Computed values

With PBE0-1/3, we obtain for RaPtBr6 (space group R-3m) a calculated smallest direct gap of 3.352 eV.
With MS2, we obtain for LiZrPtIn (space group F-43m) (+2% biaxial strain in the (001) plane, other dimensions held) a calculated smallest direct gap of 1.508 eV.
Calculations on CsNbS₃ (space group Amm2) with HSE06 yield a calculated smallest direct gap of 2.435 eV and a hole effective mass (harmonic mean over directions) of 0.782 m_0.
With DD-PBE0, we obtain for Zr₄N₄At₃Br (space group Fmm2) a calculated smallest direct gap of 1.824 eV.